crystal, system, functional, remark, result
gas-phase silylation reaction Sn(N(CH₃)₂)4 + SiH₄ → Sn(N(CH₃)₂)3(SiH₃) + HN(CH₃)₂, -, transition-state theory with Eckart tunneling on PBE0-D3(BJ)//ωB97X-D3(BJ), not checked against measurements, "log10 of the rate constant in cm³ molecule⁻¹ s⁻¹ (100 °C, high-pressure limit) -25.5; log10 of the rate constant in cm³ molecule⁻¹ s⁻¹ (200 °C, high-pressure limit) -22.7; log10 of the rate constant in cm³ molecule⁻¹ s⁻¹ (300 °C, high-pressure limit) -20.8; log10 of the rate constant in cm³ molecule⁻¹ s⁻¹ (400 °C, high-pressure limit) -19.5"
vapor-phase conversion of AlF₃ and SiH(CH₃)₃ into AlHF₂ and SiF(CH₃)₃ by exchange of ligands, -, transition-state theory with Eckart tunneling on r2SCAN-D4//ωB97X-D3(BJ), not checked against measurements, "log10 of the rate constant in cm³ molecule⁻¹ s⁻¹ (100 °C, high-pressure limit) -14.8; log10 of the rate constant in cm³ molecule⁻¹ s⁻¹ (200 °C, high-pressure limit) -14.7; log10 of the rate constant in cm³ molecule⁻¹ s⁻¹ (300 °C, high-pressure limit) -14.6; log10 of the rate constant in cm³ molecule⁻¹ s⁻¹ (400 °C, high-pressure limit) -14.5"
"CoCl₂ + SiHCl₃ → Co(SiCl₃)Cl + HCl (silylation, gas phase)", -, transition-state theory with Eckart tunneling on PBE0-D3(BJ)//ωB97X-D3(BJ), not checked against measurements, "log10 of the rate constant in cm³ molecule⁻¹ s⁻¹ (100 °C, high-pressure limit) -28.4; log10 of the rate constant in cm³ molecule⁻¹ s⁻¹ (200 °C, high-pressure limit) -25.1; log10 of the rate constant in cm³ molecule⁻¹ s⁻¹ (300 °C, high-pressure limit) -23.0; log10 of the rate constant in cm³ molecule⁻¹ s⁻¹ (400 °C, high-pressure limit) -21.5"
the gas-phase protolysis SiI2(OCH3)2 + HI → SiI3OCH3 + CH3OH, -, transition-state theory with Eckart tunneling on r2SCAN-D4//ωB97X-D3(BJ), the same calculation in ωB97M-V missed its lab check on rates, "log10 of the rate constant in cm³ molecule⁻¹ s⁻¹ (100 °C, high-pressure limit) -26.1; log10 of the rate constant in cm³ molecule⁻¹ s⁻¹ (200 °C, high-pressure limit) -23.6; log10 of the rate constant in cm³ molecule⁻¹ s⁻¹ (300 °C, high-pressure limit) -21.9; log10 of the rate constant in cm³ molecule⁻¹ s⁻¹ (400 °C, high-pressure limit) -20.7"
gas-phase protolysis Rh(cod)Cp + HBr → Rh(cod)Br + CpH, "cod: 1,5-cyclooctadiene", transition-state theory with Eckart tunneling on PBE0-D3(BJ)//ωB97X-D3(BJ), the same calculation in ωB97M-V missed its lab check on rates, "log10 of the rate constant in cm³ molecule⁻¹ s⁻¹ (100 °C, high-pressure limit) -20.4; log10 of the rate constant in cm³ molecule⁻¹ s⁻¹ (200 °C, high-pressure limit) -19.0; log10 of the rate constant in cm³ molecule⁻¹ s⁻¹ (300 °C, high-pressure limit) -18.1; log10 of the rate constant in cm³ molecule⁻¹ s⁻¹ (400 °C, high-pressure limit) -17.5"
the gas-phase silylation Ni(tmeda)Cl2 + SiH4 → Ni(tmeda)(SiH3)Cl + HCl, tmeda: tetramethylethylenediamine, transition-state theory with Eckart tunneling on PW6B95-D3(BJ)//ωB97X-D3(BJ), "not checked against measurements; needs a change of spin, so may be far slower", "log10 of the rate constant in cm³ molecule⁻¹ s⁻¹ (100 °C, triplet path, high-pressure limit) -33.9; log10 of the rate constant in cm³ molecule⁻¹ s⁻¹ (200 °C, triplet path, high-pressure limit) -29.6; log10 of the rate constant in cm³ molecule⁻¹ s⁻¹ (300 °C, triplet path, high-pressure limit) -26.7; log10 of the rate constant in cm³ molecule⁻¹ s⁻¹ (400 °C, triplet path, high-pressure limit) -24.6"
gas-phase abstraction Ru(MeCp)2 + OH → Ru(cyclo[C(CH2)CHCHCHCH])(MeCp) + H2O, -, transition-state theory with Eckart tunneling on ωB97M-V//ωB97X-D3(BJ), "not checked against measurements; overstated, as the saddle lies below the reactants", "log10 of the rate constant in cm³ molecule⁻¹ s⁻¹ (100 °C, high-pressure limit) -12.2; log10 of the rate constant in cm³ molecule⁻¹ s⁻¹ (200 °C, high-pressure limit) -12.3; log10 of the rate constant in cm³ molecule⁻¹ s⁻¹ (300 °C, high-pressure limit) -12.4; log10 of the rate constant in cm³ molecule⁻¹ s⁻¹ (400 °C, high-pressure limit) -12.5"
the gas-phase oxidative addition Rh(C2H4)2(acac) + CH3OH → RhH(C2H4)2(CH3O)(acac), acac: acetylacetonate, transition-state theory with Eckart tunneling on ωB97M-V//ωB97X-D3(BJ), this method missed its lab check on rates; may be far slower at low pressure, "log10 of the rate constant in cm³ molecule⁻¹ s⁻¹ (100 °C, high-pressure limit) -37.0; log10 of the rate constant in cm³ molecule⁻¹ s⁻¹ (200 °C, high-pressure limit) -32.3; log10 of the rate constant in cm³ molecule⁻¹ s⁻¹ (300 °C, high-pressure limit) -29.1; log10 of the rate constant in cm³ molecule⁻¹ s⁻¹ (400 °C, high-pressure limit) -26.9"
the gas-phase abstraction Ir(Me-amd)(CO)2 + Cl → Ir(CH3NC(CH3)NCH2)(CO)2 + HCl, "Me-amd: N,N'-dimethylacetamidinate", transition-state theory with Eckart tunneling on r2SCAN-D4//ωB97X-D3(BJ), "not checked against measurements; in ωB97M-V at 300 °C it's limited by collisions, so only an upper bound; overstated, as the saddle lies below the reactants; the pair may be trapped as a complex", "log10 of the rate constant in cm³ molecule⁻¹ s⁻¹ (100 °C, high-pressure limit) -9.4; log10 of the rate constant in cm³ molecule⁻¹ s⁻¹ (200 °C, high-pressure limit) -9.4; log10 of the rate constant in cm³ molecule⁻¹ s⁻¹ (300 °C, high-pressure limit) -9.3; log10 of the rate constant in cm³ molecule⁻¹ s⁻¹ (400 °C, high-pressure limit) -9.3"
homogeneous gas-phase protolytic reaction between Zr(NH₂)Cl₃ and NH₃ producing Zr(NH₂)₂Cl₂ and HCl, -, transition-state theory with Eckart tunneling on PW6B95-D3(BJ)//ωB97X-D3(BJ), the same calculation in ωB97M-V missed its lab check on rates; a lower saddle may exist, "log10 of the rate constant in cm³ molecule⁻¹ s⁻¹ (100 °C, high-pressure limit) -25.9; log10 of the rate constant in cm³ molecule⁻¹ s⁻¹ (200 °C, high-pressure limit) -23.3; log10 of the rate constant in cm³ molecule⁻¹ s⁻¹ (300 °C, high-pressure limit) -21.5; log10 of the rate constant in cm³ molecule⁻¹ s⁻¹ (400 °C, high-pressure limit) -20.3"
the gas-phase silylation MoH2(EtCp)2 + SiH4 → MoH(EtCp)2(SiH3) + H2, -, transition-state theory with Eckart tunneling on PBE0-D3(BJ)//ωB97X-D3(BJ), not checked against measurements, "log10 of the rate constant in cm³ molecule⁻¹ s⁻¹ (100 °C, high-pressure limit) -38.7; log10 of the rate constant in cm³ molecule⁻¹ s⁻¹ (200 °C, high-pressure limit) -33.6; log10 of the rate constant in cm³ molecule⁻¹ s⁻¹ (300 °C, high-pressure limit) -30.1; log10 of the rate constant in cm³ molecule⁻¹ s⁻¹ (400 °C, high-pressure limit) -27.7"
vapor-phase conversion of SiHCl₃ and SiF₄ into SiHCl₂F and SiClF₃ by exchange of ligands, -, transition-state theory with Eckart tunneling on CCSD(T)//ωB97X-D3(BJ), not checked against measurements, "log10 of the rate constant in cm³ molecule⁻¹ s⁻¹ (100 °C, high-pressure limit) -39.6; log10 of the rate constant in cm³ molecule⁻¹ s⁻¹ (200 °C, high-pressure limit) -34.3; log10 of the rate constant in cm³ molecule⁻¹ s⁻¹ (300 °C, high-pressure limit) -30.8; log10 of the rate constant in cm³ molecule⁻¹ s⁻¹ (400 °C, high-pressure limit) -28.3"
homogeneous gas-phase protolytic reaction between WBr₅ and CH₃OH producing W(CH₃O)Br₄ and HBr, -, transition-state theory with Eckart tunneling on PW6B95-D3(BJ)//ωB97X-D3(BJ), the same calculation in ωB97M-V missed its lab check on rates; strong spin-orbit coupling is left out, "log10 of the rate constant in cm³ molecule⁻¹ s⁻¹ (100 °C, high-pressure limit) -15.2; log10 of the rate constant in cm³ molecule⁻¹ s⁻¹ (200 °C, high-pressure limit) -15.1; log10 of the rate constant in cm³ molecule⁻¹ s⁻¹ (300 °C, high-pressure limit) -14.9; log10 of the rate constant in cm³ molecule⁻¹ s⁻¹ (400 °C, high-pressure limit) -14.8"
gas-phase protolysis Al(N(CH₃)₂)3 + CH₃SH → Al(N(CH₃)₂)2(CH₃S) + HN(CH₃)₂, -, transition-state theory with Eckart tunneling on PW6B95-D3(BJ)//ωB97X-D3(BJ), "the same calculation in ωB97M-V missed its lab check on rates; overstated, as the saddle lies below the reactants", "log10 of the rate constant in cm³ molecule⁻¹ s⁻¹ (100 °C, high-pressure limit) -12.4; log10 of the rate constant in cm³ molecule⁻¹ s⁻¹ (200 °C, high-pressure limit) -12.8; log10 of the rate constant in cm³ molecule⁻¹ s⁻¹ (300 °C, high-pressure limit) -13.0; log10 of the rate constant in cm³ molecule⁻¹ s⁻¹ (400 °C, high-pressure limit) -13.2"
homogeneous gas-phase protolytic reaction between Ta(OH)₃Cl₂ and H₂O producing Ta(OH)₄Cl and HCl, -, transition-state theory with Eckart tunneling on r2SCAN-D4//ωB97X-D3(BJ), the same calculation in ωB97M-V missed its lab check on rates, "log10 of the rate constant in cm³ molecule⁻¹ s⁻¹ (100 °C, high-pressure limit) -13.3; log10 of the rate constant in cm³ molecule⁻¹ s⁻¹ (200 °C, high-pressure limit) -13.3; log10 of the rate constant in cm³ molecule⁻¹ s⁻¹ (300 °C, high-pressure limit) -13.3; log10 of the rate constant in cm³ molecule⁻¹ s⁻¹ (400 °C, high-pressure limit) -13.2"
gas-phase ligand exchange AlF3 + Si(CH3)3(N(CH3)2) → Al(N(CH3)2)F2 + SiF(CH3)3, -, transition-state theory with Eckart tunneling on r2SCAN-D4//ωB97X-D3(BJ), "not checked against measurements; overstated, as the saddle lies below the reactants; the pair may be trapped as a complex", "log10 of the rate constant in cm³ molecule⁻¹ s⁻¹ (100 °C, high-pressure limit) -9.6; log10 of the rate constant in cm³ molecule⁻¹ s⁻¹ (200 °C, high-pressure limit) -10.2; log10 of the rate constant in cm³ molecule⁻¹ s⁻¹ (300 °C, high-pressure limit) -11.1; log10 of the rate constant in cm³ molecule⁻¹ s⁻¹ (400 °C, high-pressure limit) -11.8"
gas-phase oxidative addition Rh(MeCp) + CH3OH → RhH(CH3O)(MeCp), -, transition-state theory with Eckart tunneling on CCSD(T)//ωB97X-D3(BJ), "the same calculation in ωB97M-V missed its lab check on rates; needs a change of spin, so may be far slower; another path, which needs no crossing of spins, may set the rate; may be far slower at low pressure; its basis overbinds saddles with such heavy atoms, so the barrier is probably too low", "log10 of the rate constant in cm³ molecule⁻¹ s⁻¹ (100 °C, singlet path, high-pressure limit) -11.7; log10 of the rate constant in cm³ molecule⁻¹ s⁻¹ (200 °C, singlet path, high-pressure limit) -12.5; log10 of the rate constant in cm³ molecule⁻¹ s⁻¹ (300 °C, singlet path, high-pressure limit) -13.0; log10 of the rate constant in cm³ molecule⁻¹ s⁻¹ (400 °C, singlet path, high-pressure limit) -13.3"
gas-phase reaction Al(CH3CH(CH3)O)(CH3)2 + Si(NH2)(OSiH3)3 → Al(CH3CH(CH3)O)(CH3)(NH2) + Si(CH3)(OSiH3)3, second reactant: a molecular model of an amino group on oxide; surface modeled: silicon oxynitride, transition-state theory with Eckart tunneling on r2SCAN-D4//ωB97X-D3(BJ), not checked against measurements, "log10 of the rate constant in cm³ molecule⁻¹ s⁻¹ (100 °C, high-pressure limit) -22.9; log10 of the rate constant in cm³ molecule⁻¹ s⁻¹ (200 °C, high-pressure limit) -22.2; log10 of the rate constant in cm³ molecule⁻¹ s⁻¹ (300 °C, high-pressure limit) -21.6; log10 of the rate constant in cm³ molecule⁻¹ s⁻¹ (400 °C, high-pressure limit) -21.2"
gas-phase reaction CH3CH2OH + SiCl(OSiH3)3 → HCl + Si(OSiH3)3(OCH2CH3), second reactant: a molecular model of a chloride; surface modeled: silica, transition-state theory with Eckart tunneling on ωB97M-V//ωB97X-D3(BJ), not checked against measurements, "log10 of the rate constant in cm³ molecule⁻¹ s⁻¹ (100 °C, high-pressure limit) -23.3; log10 of the rate constant in cm³ molecule⁻¹ s⁻¹ (200 °C, high-pressure limit) -21.8; log10 of the rate constant in cm³ molecule⁻¹ s⁻¹ (300 °C, high-pressure limit) -20.8; log10 of the rate constant in cm³ molecule⁻¹ s⁻¹ (400 °C, high-pressure limit) -20.0"
vapor-phase conversion of SiBr₄ and SiH₂I₂ into SiBr₃I and SiH₂BrI by exchange of ligands, -, transition-state theory with Eckart tunneling on ωB97M-V//ωB97X-D3(BJ), not checked against measurements, "log10 of the rate constant in cm³ molecule⁻¹ s⁻¹ (100 °C, high-pressure limit) -40.2; log10 of the rate constant in cm³ molecule⁻¹ s⁻¹ (200 °C, high-pressure limit) -34.9; log10 of the rate constant in cm³ molecule⁻¹ s⁻¹ (300 °C, high-pressure limit) -31.5; log10 of the rate constant in cm³ molecule⁻¹ s⁻¹ (400 °C, high-pressure limit) -29.0"
gas-phase abstraction pathway from SiCl(CH₃)₃ + NH₂ to SiCl(CH₂)(CH₃)₂ + NH₃, -, transition-state theory with Eckart tunneling on ωB97M-V//ωB97X-D3(BJ), -, "log10 of the rate constant in cm³ molecule⁻¹ s⁻¹ (100 °C, high-pressure limit) -17.0; log10 of the rate constant in cm³ molecule⁻¹ s⁻¹ (200 °C, high-pressure limit) -16.3; log10 of the rate constant in cm³ molecule⁻¹ s⁻¹ (300 °C, high-pressure limit) -15.8; log10 of the rate constant in cm³ molecule⁻¹ s⁻¹ (400 °C, high-pressure limit) -15.3"
Cu(Me-amd)(g) + O(g) → Cu(CH₃NC(CH₃)NCH₂)(g) + OH(g), "Me-amd: N,N'-dimethylacetamidinate", transition-state theory with Eckart tunneling on PW6B95-D3(BJ)//ωB97X-D3(BJ), "not checked against measurements; in ωB97M-V at 300 °C it's limited by collisions, so only an upper bound; overstated, as the saddle lies below the reactants; the pair may be trapped as a complex", "log10 of the rate constant in cm³ molecule⁻¹ s⁻¹ (100 °C, high-pressure limit) -9.2; log10 of the rate constant in cm³ molecule⁻¹ s⁻¹ (200 °C, high-pressure limit) -9.2; log10 of the rate constant in cm³ molecule⁻¹ s⁻¹ (300 °C, high-pressure limit) -9.1; log10 of the rate constant in cm³ molecule⁻¹ s⁻¹ (400 °C, high-pressure limit) -9.1"
the gas-phase oxidative addition PtCl2(CO) + H2S → PtH(SH)Cl2(CO), -, transition-state theory with Eckart tunneling on ωB97M-V//ωB97X-D3(BJ), "this method missed its lab check on rates; overstated, as the saddle lies below the reactants; may be far slower at low pressure; the pair may be trapped as a complex", "log10 of the rate constant in cm³ molecule⁻¹ s⁻¹ (100 °C, high-pressure limit) -11.5; log10 of the rate constant in cm³ molecule⁻¹ s⁻¹ (200 °C, high-pressure limit) -11.9; log10 of the rate constant in cm³ molecule⁻¹ s⁻¹ (300 °C, high-pressure limit) -12.1; log10 of the rate constant in cm³ molecule⁻¹ s⁻¹ (400 °C, high-pressure limit) -12.3"
homogeneous gas-phase protolytic reaction between AlH(CH₃)₂ and H₂O₂ producing AlH(CH₃)(OOH) and CH₄, -, transition-state theory with Eckart tunneling on ωB97M-V//ωB97X-D3(BJ), "this method missed its lab check on rates; overstated, as the saddle lies below the reactants", "log10 of the rate constant in cm³ molecule⁻¹ s⁻¹ (100 °C, high-pressure limit) -13.9; log10 of the rate constant in cm³ molecule⁻¹ s⁻¹ (200 °C, high-pressure limit) -13.9; log10 of the rate constant in cm³ molecule⁻¹ s⁻¹ (300 °C, high-pressure limit) -13.9; log10 of the rate constant in cm³ molecule⁻¹ s⁻¹ (400 °C, high-pressure limit) -13.8"
gas-phase ligand exchange Rh(acac)(cod) + Al(CH3)2Cl → Rh(cod)Cl + Al(acac)(CH3)2, "acac: acetylacetonate, cod: 1,5-cyclooctadiene", transition-state theory with Eckart tunneling on r2SCAN-D4//ωB97X-D3(BJ), "not checked against measurements; overstated, as the saddle lies below the reactants", "log10 of the rate constant in cm³ molecule⁻¹ s⁻¹ (100 °C, high-pressure limit) -12.0; log10 of the rate constant in cm³ molecule⁻¹ s⁻¹ (200 °C, high-pressure limit) -13.0; log10 of the rate constant in cm³ molecule⁻¹ s⁻¹ (300 °C, high-pressure limit) -13.5; log10 of the rate constant in cm³ molecule⁻¹ s⁻¹ (400 °C, high-pressure limit) -13.9"
gas-phase protolysis NiCp2 + CH3C(O)OH → Ni(CH3C(O)O)Cp + CpH, -, transition-state theory with Eckart tunneling on ωB97M-V//ωB97X-D3(BJ), this method missed its lab check on rates, "log10 of the rate constant in cm³ molecule⁻¹ s⁻¹ (100 °C, high-pressure limit) -23.3; log10 of the rate constant in cm³ molecule⁻¹ s⁻¹ (200 °C, high-pressure limit) -21.4; log10 of the rate constant in cm³ molecule⁻¹ s⁻¹ (300 °C, high-pressure limit) -20.1; log10 of the rate constant in cm³ molecule⁻¹ s⁻¹ (400 °C, high-pressure limit) -19.1"
gas-phase protolysis SiH(N(CH3)2)3 + HBr → SiHBr(N(CH3)2)2 + HN(CH3)2, -, transition-state theory with Eckart tunneling on ωB97M-V//ωB97X-D3(BJ), "this method missed its lab check on rates; overstated, as the saddle lies below the reactants", "log10 of the rate constant in cm³ molecule⁻¹ s⁻¹ (100 °C, high-pressure limit) -11.9; log10 of the rate constant in cm³ molecule⁻¹ s⁻¹ (200 °C, high-pressure limit) -12.4; log10 of the rate constant in cm³ molecule⁻¹ s⁻¹ (300 °C, high-pressure limit) -12.7; log10 of the rate constant in cm³ molecule⁻¹ s⁻¹ (400 °C, high-pressure limit) -12.8"
vapor-phase conversion of In(CH₃)₃ and SiCl(CH₃)₃ into In(CH₃)₂Cl and Si(CH₃)₄ by exchange of ligands, -, transition-state theory with Eckart tunneling on ωB97M-V//ωB97X-D3(BJ), not checked against measurements, "log10 of the rate constant in cm³ molecule⁻¹ s⁻¹ (100 °C, high-pressure limit) -33.6; log10 of the rate constant in cm³ molecule⁻¹ s⁻¹ (200 °C, high-pressure limit) -29.9; log10 of the rate constant in cm³ molecule⁻¹ s⁻¹ (300 °C, high-pressure limit) -27.4; log10 of the rate constant in cm³ molecule⁻¹ s⁻¹ (400 °C, high-pressure limit) -25.7"
homogeneous gas-phase protolytic reaction between BF(CH₃)₂ and HF producing BF₂CH₃ and CH₄, -, transition-state theory with Eckart tunneling on CCSD(T)//ωB97X-D3(BJ), the same calculation in ωB97M-V missed its lab check on rates, "log10 of the rate constant in cm³ molecule⁻¹ s⁻¹ (100 °C, high-pressure limit) -27.1; log10 of the rate constant in cm³ molecule⁻¹ s⁻¹ (200 °C, high-pressure limit) -24.2; log10 of the rate constant in cm³ molecule⁻¹ s⁻¹ (300 °C, high-pressure limit) -22.2; log10 of the rate constant in cm³ molecule⁻¹ s⁻¹ (400 °C, high-pressure limit) -20.8"
gas-phase addition Mo((CH3)3CN)2(N(CH3)2)2 + HCl → Mo((CH3)3CNH)((CH3)3CN)(N(CH3)2)2Cl, -, transition-state theory with Eckart tunneling on PBE0-D3(BJ)//ωB97X-D3(BJ), "not checked against measurements; overstated, as the saddle lies below the reactants; may be far slower at low pressure", "log10 of the rate constant in cm³ molecule⁻¹ s⁻¹ (100 °C, high-pressure limit) -9.5; log10 of the rate constant in cm³ molecule⁻¹ s⁻¹ (200 °C, high-pressure limit) -9.8; log10 of the rate constant in cm³ molecule⁻¹ s⁻¹ (300 °C, high-pressure limit) -10.4; log10 of the rate constant in cm³ molecule⁻¹ s⁻¹ (400 °C, high-pressure limit) -10.9"
homogeneous gas-phase protolytic reaction between Sn(CH₃)₃I and HI producing Sn(CH₃)₂I₂ and CH₄, -, transition-state theory with Eckart tunneling on r2SCAN-D4//ωB97X-D3(BJ), the same calculation in ωB97M-V missed its lab check on rates, "log10 of the rate constant in cm³ molecule⁻¹ s⁻¹ (100 °C, high-pressure limit) -22.5; log10 of the rate constant in cm³ molecule⁻¹ s⁻¹ (200 °C, high-pressure limit) -20.7; log10 of the rate constant in cm³ molecule⁻¹ s⁻¹ (300 °C, high-pressure limit) -19.5; log10 of the rate constant in cm³ molecule⁻¹ s⁻¹ (400 °C, high-pressure limit) -18.6"
gas-phase ligand exchange Cu(dmap)2 + Al(CH3)2Cl → Cu(dmap)Cl + Al(dmap)(CH3)2, dmap: 1-dimethylamino-2-propoxide, transition-state theory with Eckart tunneling on PBE0-D3(BJ)//ωB97X-D3(BJ), "not checked against measurements; in ωB97M-V at 300 °C it's limited by collisions, so only an upper bound; overstated, as the saddle lies below the reactants; the pair may be trapped as a complex", "log10 of the rate constant in cm³ molecule⁻¹ s⁻¹ (100 °C, high-pressure limit) -9.6; log10 of the rate constant in cm³ molecule⁻¹ s⁻¹ (200 °C, high-pressure limit) -9.5; log10 of the rate constant in cm³ molecule⁻¹ s⁻¹ (300 °C, high-pressure limit) -9.5; log10 of the rate constant in cm³ molecule⁻¹ s⁻¹ (400 °C, high-pressure limit) -9.8"